InTiF$_5$ (Imm2, no. 44) was studied in GGA-PBEsol, where its transverse elastic wave velocity in the polycrystal equals 1.389 km s⁻¹ and its Debye characteristic temperature from elastic data equals 175.6 K.

RbCuMnTeS (C222$_1$, no. 20) was studied in PET-OMat-S (machine-learned potential) (remark: not the ground state), where its transverse elastic wave velocity in the polycrystal equals 1.349 km s⁻¹ and its Debye characteristic temperature from elastic data equals 151.5 K.

Within PET-MAD-S 1.6 (machine-learned potential), Mg$_6$BiSbN (F$\bar{4}$3m, no. 216) is found to have a transverse elastic wave velocity in the polycrystal of 2.179 km s⁻¹ and a Debye characteristic temperature from elastic data of 268.3 K.

ZrTa7Al4C4 (Cm) was studied in SevenNet-0 (machine-learned potential), where its transverse elastic wave velocity in the polycrystal equals 2.250 km s⁻¹ and its Debye characteristic temperature from elastic data equals 306.1 K.

NbCo2Ni (R-3m) was studied in GGA-PBEsol, where its transverse elastic wave velocity in the polycrystal equals 3.554 km s⁻¹ and its Debye characteristic temperature from elastic data equals 520.5 K.

Within MACE-MPA-0 (machine-learned potential), CaCu3Si3GeO12 (R-3) is found to have a transverse elastic wave velocity in the polycrystal of 5.129 km s⁻¹ and a Debye characteristic temperature from elastic data of 814.1 K.

Hf$_2$Ti$_4$PdSb (Pm, no. 6) was studied in PET-OMat-S (machine-learned potential), where its transverse elastic wave velocity in the polycrystal equals 2.356 km s⁻¹ and its Debye characteristic temperature from elastic data equals 297.8 K.

Within PET-OMat-S (machine-learned potential), CoNi2RuCu3 (Imm2) is found to have a transverse elastic wave velocity in the polycrystal of 2.669 km s⁻¹ and a Debye characteristic temperature from elastic data of 391.9 K.

Within PET-OMat-S (machine-learned potential), Mn$_3$Fe$_6$SiGe$_2$ (Immm, no. 71) is found to have a transverse elastic wave velocity in the polycrystal of 3.624 km s⁻¹ and a Debye characteristic temperature from elastic data of 538.4 K.

Within PET-OMat-S (machine-learned potential), Mn$_4$Al$_4$SiGe$_3$ (I4mm, no. 107) is found to have a transverse elastic wave velocity in the polycrystal of 3.388 km s⁻¹ and a Debye characteristic temperature from elastic data of 459.9 K.

Within LDA, Sr5CaO6 (C2/m) is found to have a transverse elastic wave velocity in the polycrystal of 3.744 km s⁻¹ and a Debye characteristic temperature from elastic data of 492.4 K.

Within Stillinger-Weber (force field), Hg3Zn3Se3STe2 (Cm) is found to have a transverse elastic wave velocity in the polycrystal of 1.857 km s⁻¹ and a Debye characteristic temperature from elastic data of 207.4 K.

Within r²SCAN, Pd$_6$Pt$_2$In (Immm, no. 71) is found to have a transverse elastic wave velocity in the polycrystal of 1.969 km s⁻¹ and a Debye characteristic temperature from elastic data of 265.8 K.

Within MACE-MPA-0 (machine-learned potential), Ti$_2$Cr$_2$Al$_7$Ga$_5$ (I$\bar{4}$2m, no. 121) is found to have a transverse elastic wave velocity in the polycrystal of 3.670 km s⁻¹ and a Debye characteristic temperature from elastic data of 492.2 K.

Within r²SCAN, BaSrMgS$_2$I$_2$ (I4mm, no. 107) is found to have a transverse elastic wave velocity in the polycrystal of 2.116 km s⁻¹ and a Debye characteristic temperature from elastic data of 223.2 K.

SrNa$_2$SeS (C2/m, no. 12) was studied in SevenNet-0 (machine-learned potential), where its transverse elastic wave velocity in the polycrystal equals 2.390 km s⁻¹ and its Debye characteristic temperature from elastic data equals 264.7 K.

Within PET-OMat-S (machine-learned potential), Y$_2$Ni$_6$AlTl$_3$ (C2/m, no. 12) is found to have a transverse elastic wave velocity in the polycrystal of 2.148 km s⁻¹ and a Debye characteristic temperature from elastic data of 276.6 K.

HfTiTe$_2$ (P$\bar{6}$2m, no. 189) was studied in PET-OMat-S (machine-learned potential), where its transverse elastic wave velocity in the polycrystal equals 2.641 km s⁻¹ and its Debye characteristic temperature from elastic data equals 308.0 K.

CaTi$_2$In$_2$Ga$_2$ (Imm2, no. 44) was studied in r²SCAN, where its transverse elastic wave velocity in the polycrystal equals 2.798 km s⁻¹ and its Debye characteristic temperature from elastic data equals 341.1 K.

Sc$_4$P$_2$SbAsO$_{16}$ (Immm, no. 71) was studied in SevenNet-0 (machine-learned potential), where its transverse elastic wave velocity in the polycrystal equals 4.630 km s⁻¹ and its Debye characteristic temperature from elastic data equals 699.0 K.

Within PET-OMat-S (machine-learned potential), Hf$_4$Cu$_4$Ge$_2$Si$_2$BiSb$_3$ (Fmm2, no. 42) is found to have a transverse elastic wave velocity in the polycrystal of 1.949 km s⁻¹ and a Debye characteristic temperature from elastic data of 245.2 K.

Within SevenNet-l3i5 (machine-learned potential), BaSrLa$_2$Co$_4$O$_{10}$ (I4/mmm, no. 139) is found to have a transverse elastic wave velocity in the polycrystal of 1.722 km s⁻¹ and a Debye characteristic temperature from elastic data of 244.9 K.

Within MACE-MPA-0 (machine-learned potential), ZrPt$_4$Hg$_3$Au (Fmm2, no. 42) (remark: doubtful: it relaxed to a cell whose proportions differ from the given one's by over 8%) is found to have a transverse elastic wave velocity in the polycrystal of 1.185 km s⁻¹ and a Debye characteristic temperature from elastic data of 152.7 K.

Ir$_2$SbAsS$_2$ (P2$_1$, no. 4) was studied in PET-OMat-S (machine-learned potential), where its transverse elastic wave velocity in the polycrystal equals 2.969 km s⁻¹ and its Debye characteristic temperature from elastic data equals 375.1 K.